[GGA-PBEsol] Ba₂Cu₂I (P-6m2): phonon-limited resistivity at 300 K = 56 μΩ cm
[GGA-PBEsol] Pt₂InAs (P-6m2): phonon-limited resistivity at 300 K = 19 μΩ cm